First-principles data

crystal & method & remark & result \\
\hline
single Cu adatom at a B-type step on Cu(111) with Al in every other edge site & transition-state theory on RPBE with r²SCAN+rVV10's prefactor & the same calculation in r2SCAN+rVV10 missed its lab check on barriers; the added element's arrangement is assumed; the prefactor is assumed, and may be tenfold off & single-path rate of adatom descent at the step via atomic exchange at 25 °C 7.5e+09 s⁻¹; single-path rate of adatom descent at the step via atomic exchange at 100 °C 2.3e+10 s⁻¹; single-path rate of adatom descent at the step via atomic exchange at 250 °C 8.4e+10 s⁻¹ \\
single Ir atom adsorbed at an A-type, square-microfaceted step of Ru(0001) & transition-state theory on RPBE with PBEsol's prefactor & the same calculation in r2SCAN+rVV10 missed its lab check on barriers; the prefactor is assumed, and may be tenfold off & single-path rate of adatom descent at the step via atomic exchange at 25 °C 1800 s⁻¹; single-path rate of adatom descent at the step via atomic exchange at 100 °C 130000 s⁻¹; single-path rate of adatom descent at the step via atomic exchange at 250 °C 1.6e+07 s⁻¹; single-path rate of adatom descent at the step via atomic exchange at 400 °C 2.3e+08 s⁻¹ \\
individual Cu adatom at the Pt(111) B-step with triangular microfacets & transition-state theory on r²SCAN+rVV10 with PBEsol's prefactor & this method missed its lab check on barriers; the slab's magnetism may be an artefact; the prefactor is assumed, and may be tenfold off & single-path rate of adatom descent at the step via atomic exchange at 25 °C 0.18 s⁻¹; single-path rate of adatom descent at the step via atomic exchange at 100 °C 78 s⁻¹; single-path rate of adatom descent at the step via atomic exchange at 250 °C 80000 s⁻¹; single-path rate of adatom descent at the step via atomic exchange at 400 °C 3.7e+06 s⁻¹ \\
one adsorbed Rh atom at an A-type step (square, {100}-like step face) on Rh(111) & transition-state theory on r²SCAN+rVV10 with PBEsol's prefactor & this method missed its lab check on barriers; the slab's magnetism may be an artefact; the prefactor is assumed, and may be tenfold off & single-path rate of adatom descent at the step via atomic exchange at 25 °C 2.5e+06 s⁻¹; single-path rate of adatom descent at the step via atomic exchange at 100 °C 3.9e+07 s⁻¹; single-path rate of adatom descent at the step via atomic exchange at 250 °C 9.2e+08 s⁻¹; single-path rate of adatom descent at the step via atomic exchange at 400 °C 5.3e+09 s⁻¹ \\
lone Co adatom at a B-type step edge on the Co(0001) surface & transition-state theory on r²SCAN+rVV10 with RPBE's prefactor & this method missed its lab check on barriers; the prefactor is assumed, and may be tenfold off; only a scale, as the barrier is under 3 kT & single-path rate of adatom descent at the step via atomic exchange at 250 °C 1.5e+11 s⁻¹; single-path rate of adatom descent at the step via atomic exchange at 400 °C 2.8e+11 s⁻¹ \\
single Ir adatom at a B-type step on Ir(111) with Ge in every other edge site & transition-state theory on RPBE with r²SCAN+rVV10's prefactor & the same calculation in r2SCAN+rVV10 missed its lab check on barriers; the adatom is metastable, as it's lower once it enters or rearranges the surface; the added element's arrangement is assumed; the prefactor is assumed, and may be tenfold off & single-path rate of adatom descent at the step via atomic exchange at 25 °C 1.5e+10 s⁻¹; single-path rate of adatom descent at the step via atomic exchange at 100 °C 4.2e+10 s⁻¹ \\